First-principles data

crystal; case; method; remark; result
Cu2O(100) with a bridging OH density of 5.6 nm⁻², as a model of the native oxide on Cu; "reaction BuPO3H2 → O2P(OH)Bu* + H* (by O-H scission; BuPO3H2 = butylphosphonic acid), 1.43 nm² of surface per supercell"; rev-vdW-DF2//r2SCAN+rVV10; not checked against measurements; reaction energy to the adsorbed products, relative to the separated reactants -1.38 eV
amorphous SiO2 with 4.1 OH per nm²; "reaction MoOF4 → MoOF3* + F* at a full inhibitor layer of (dimethylamino)trimethylsilane (bound by SiMe3(NMe2) + H* → SiC3H9* + C2H7N; 2.8 per nm²), 1.45 nm² cell"; HSE06-D3(BJ)//r2SCAN+rVV10; "not checked against measurements; a product has no bond to the surface, and might desorb; one patch of a glass that a learned potential made; the slab has a lower form"; reaction energy to the adsorbed products, relative to the separated reactants -0.61 eV
amorphous Si3N4 with 4.3 NH2 and 4.3 NH per nm²; "reaction [C6H4N3]* + MoO2Cl2 → Cl* + [C6H4N3]MoO2Cl at a full inhibitor layer of benzotriazole (bound by benzotriazole + NH2* → C6H4N3* + NH3; 3.4 per nm²), 1.16 nm² cell"; optB88-vdW//r2SCAN+rVV10; "not checked against measurements; its edge-sharing tetrahedra may be unusually reactive; one patch of a glass that a learned potential made; the slab has a lower form"; "reaction energy to the adsorbed products, relative to the separated reactants 0.19 eV; overall energy change of reaction from isolated reactants to isolated products 0.96 eV"
amorphous TiO2 with 4.1 OH per nm²; reaction O-H* + Mo(MeCp)(CO)2(NO) → O-Mo(CO)2(NO)* + MeCpH (Mo(MeCp)(CO)2(NO) = dicarbonyl(methylcyclopentadienyl)(nitrosyl)molybdenum), 1.46 nm² cell; r2SCAN+rVV10; "not checked against measurements; one patch of a glass that a learned potential made"; "reaction energy to the adsorbed products, relative to the separated reactants -0.51 eV; overall energy change of reaction from isolated reactants to isolated products 0.62 eV; desorption energy of the gaseous by-product 1.13 eV"